compound	symmetry	system	functional	remark	electron effective mass [mₑ]
C3NH5Br	P-1	sheet, 2 layers	HLE17	doubtful	4.03
PtCaH₄	No. 71	-	TM	-	0.26
CdPb₂STe₂	No. 164	-	r2SCAN+rVV10	-	0.20
Sn₂Pb₂SSe₃	No. 99	-	HLE16	-	0.20
TaAu₃S₄	No. 215	-	r²SCAN	-	0.24
Cd₆S₂Se₃Te	No. 157	-	TM	-	0.10
Al₂SeSTe	No. 9	-	MS0	doubtful	0.48
ZnGeP₂	No. 5	-	r2SCAN-L	-	0.18
SrBa₂Cl₆	No. 71	-	HISS	-	0.41
SnCdK₂S₄	No. 82	-	LDA	-	0.31
MnZrBa₂O₆	No. 225	-	TASK	not the ground state; doubtful	0.42
PdRbCsH₄	No. 119	-	HISS	-	0.69
BiTlNaRb	No. 160	-	rev-vdW-DF2	-	0.29
Pt₃SeS₅	No. 8	isolated sheet, thickness of 2 layers	rVV10	doubtful	0.38
AlCuSSe	No. 40	-	r²SCAN	doubtful	0.21
Sb₂TeSe₂	No. 12	-	BEEF-vdW	doubtful: the gap is so narrow that the bands may be inverted	0.12